When Sr2ScBiO6 (space group P4/mmm) (on the lattice of Sr2ScNbO6) is calculated with HSE06 (remark: doubtful: the step to a band edge, which was taken from another method's bands, may not hold here), the calculated min. direct gap is 1.076 eV.
When TlPO₃ (thallium metaphosphate) (space group P4̄2₁c, No. 114) (under uniaxial strain of +0.5% in the [001] direction) is calculated with PBEsol, the cell volume per atom is 15.9 A^3/atom.
When ferroelectric lithium tantalate (space group R3c, No. 161) (-2.4% isotropic strain within the (112̄0) plane) is calculated with PBEsol, the strain energy per atom is 12.11 meV atom⁻¹ and the average in-plane stress (tensile positive) is -7.793 GPa.
We ran PBEsol on In₄PSb₃ (space group P3m1, No. 156) (-0.8% isotropic strain within the (0001) plane) and found that its lattice parameter along the a axis is 4.452 Å, its cell parameter along the c axis is 14.85 Å, its density is 5.575 g cm⁻³, its average nearest-neighbor distance ⟨dNN⟩ is 2.706 Å, its minimum first-shell coordination distance d_min of P is 2.559 Å and its first-shell P bond distance (max.) is 2.664 Å.
We ran PBE on TaSiC₂ (space group P6₃mc, No. 186) and found that its cell volume per atom is 12.4 A^3/atom.
We ran mBJ on LuInGa₂O₆ (space group R3, No. 146) and found that its calculated min. direct gap is 4.663 eV.
When zinc-blende SiGe (space group F4̄3m, No. 216) is calculated with PW91 (remark: doubtful: it includes the strain energy of another functional's geometry), the relative energy vs. the P3m1 polymorph is -1.90 meV atom⁻¹.
We ran r2SCAN on HfTiN (space group Pm, No. 6) and found that its heat of formation is -1.42 eV/atom.
We ran PBE on Mn₃CoNi₂P₃ (space group Amm2, No. 38) and found that its DOS at the Fermi level is 0.468 states/eV per atom, its spin polarisation near the Fermi level is -59.27 % and its highest spin moment of any atom is 2.568 μ_B.
When TaRu₂Co (space group P4/mmm, No. 123) is calculated with MACE-MPA-0 (machine-learned potential), the Hill shear modulus is 113.4 GPa, the modulus of elasticity (Hill average) is 298.6 GPa, the elastic modulus C11 is 365.2 GPa, the elastic modulus C12 is 194.0 GPa, the elastic modulus C13 is 234.4 GPa and the elastic modulus C33 is 392.9 GPa.
When GaAlN₂ (space group Pmc2₁, No. 26) (under uniaxial strain of -1% in the [010] direction) is calculated with r2SCAN (remark: without LO-TO splitting), the highest-frequency Γ mode without LO–TO splitting is 738 cm⁻¹.
When Li2NbBiO6 (space group R-3) is calculated with PBE, the cell volume per atom is 11.7 A^3/atom.